With rev-vdW-DF2, we obtain for Pd in place of one Ni atom 4.2 Å below the Al/Ni-terminated NiAl(110) surface (remark: this method missed its lab check on pure metals) a substitution energy (Pd taken from solid Pd, Ni returned to ferromagnetic solid Ni) of -0.18 eV. Calculations on one zirconium atom incorporated on the titanium sublattice of Ti5Si3 at 3.8 Å below the Si/Ti-terminated (0001) face with rev-vdW-DF2 (remark: this method missed its lab check on pure metals) yield a substitution energy (Zr taken from solid Zr, Ti returned to solid Ti) of 0.68 eV.